Simulation summary

| crystal | space group | case | theory | result |
|---|---|---|---|---|
| tetragonal LaScAl2O6 | P4/mmm | +0.75% shear strain between [100] and [001] | r2SCAN meta-GGA | calculated smallest direct gap 2.600 eV |
| C7H8Se | P21 | - | r²SCAN+D3(BJ)+SOC | calculated smallest direct gap 3.349 eV |
| rhombohedral Al4As3Sb | R3m | +2% uniaxial strain along [0001] | LAK | calculated smallest direct gap 1.203 eV |
| monoclinic CsTaAs2O8 | C2/m | +0.5% biaxial strain in the (010) plane | r2SCAN meta-GGA | calculated smallest direct gap 3.640 eV |
| tetragonal Li2MgPbS4 | I-4 | - | mBEEF | calculated smallest direct gap 2.038 eV |
| rhombohedral RbK2Cu3Sb2 | R-3m | - | HSE06 hybrid DFT | calculated smallest direct gap 1.823 eV; shear modulus (VRH average) 10.43 GPa; VRH Young's modulus 26.65 GPa; elastic tensor component C11 33.64 GPa; elastic tensor component C12 10.88 GPa; elastic tensor component C13 13.63 GPa |
| orthorhombic MgCdHgTe3 | C222_1 | - | r2SCAN meta-GGA | calculated smallest direct gap 1.069 eV |
| hexagonal MgSnSeTe | P6_3mc | on the lattice of CdSnSeTe | DFT-LDA | calculated smallest direct gap 1.043 eV |